1. in-plane F_S + V_S pair in a suspended 2H-WS$_2$ monolayer: r2SCAN+rVV10 (remark: a lower bound, as the guest's own compounds aren't counted; not checked against measurements) E^f(q = 0) at the W-rich limit, F chemical potential set by gaseous F$_2$ 0.08 eV, E^f(q = 0) at the S-rich limit, F chemical potential set by gaseous F$_2$ 2.63 eV
2. Br adatom on a freestanding 2H-MoSe$_2$ monolayer: r2SCAN+rVV10 (remark: not checked against measurements) neutral-state formation energy with the Br chemical potential set to elemental solid Br 0.61 eV